First-principles data

Task: estimate the r2SCAN result for bct-BN.
Answer: shear modulus 328 GPa and Young's modulus 758 GPa
When BN (cubic, F-43m) is measured, the shear modulus is 409 GPa (isotropic average). When BN (hexagonal, P63/mmc) is measured, the Young's modulus is 35 GPa (ceramic, hot-pressed, perpendicular direction).

Q: What does HSE06 give for Nb2O3F3 in P2?
A: The theoretical band gap is 0.78 eV.